Q: What does PBEsol on r²SCAN+rVV10 geometries give for perovskite-phase BaTiO<sub>3</sub> with Mg occupying 1 of the Ti sites and La occupying 2 of the Ba sites in 8 formula units (most stable configuration found, fully relaxed, monoclinic Cm, pseudocubic a ≤ b ≤ c) (remark: not checked against measurements)?
A: The average BEC of Ti along a is 6.46 e, the average Born dynamical charge of Ti along b is 6.05 e, the mean Z*<sub>cc</sub>(Ti) is 6.05 e, the average BEC of Mg along a is 2.61 e, the average Born dynamical charge of Mg along b is 2.66 e and the mean Z*<sub>cc</sub>(Mg) is 2.66 e.